DFT results

A Zr atom (in C9H17N2Zr; bonded to 2 N and 5 C, and to 3 O of the surface) of the adsorbed product of the step O-H* + ZrCp(NMe2)3 → O-Zr(C5H5)(NMe2)2* + HNMe2 on hydroxylated β-Ga2O3(010), with 5.8 terminal OH and 5.8 bridging OH per nm² (coverage 0.73 per nm²) was studied in PBEsol ΔSCF on r2SCAN+rVV10 geometries (remark: its lab check passed, but had no case like this; its calibration, in a metal, may not carry over; the product may have lower forms; less sure for a transition metal in a compound), where its BE(Zr 3d5/2) relative to E_vac of the surface prior to adsorption (single-line experimental calibration) equals 185.83 eV.
As on Si's site next to F on C's site in 4H-SiC (P63mc) (4H polytype, charge +1, spin 1/2, on the hexagonal site of Si and the quasi-cubic site of C, about C1 symmetry) was studied in DD-PBE0 on HSE06 geometries, where its spin population summed over all As atoms equals 0.07 electrons, its spin population summed over all C atoms equals 0.24 electrons, its spin population summed over all F atoms equals 0.07 electrons and its spin population summed over all Si atoms equals 0.62 electrons.